| Formula | Case | Method | Remark | VFE (uncorrected, relative to O₂ at 0 K) [eV] |
|---|---|---|---|---|
| zero-bias MIM junction of FE ZrO₂(111) (Pca2_1) with Ru(0001) on both sides | 6 cation planes thick, hcp Ru strained to fit the film, abrupt single-domain model, polarization counted from cubic fluorite, polarized from bottom to top, with one O vacancy just under cation plane 3 from the bottom (by its place in the cubic fluorite), on a site that is fourfold in the bulk, one per 46 Å², neutral cell | PBEsol on r2SCAN+rVV10 geometries | not checked against measurements | 5.88 |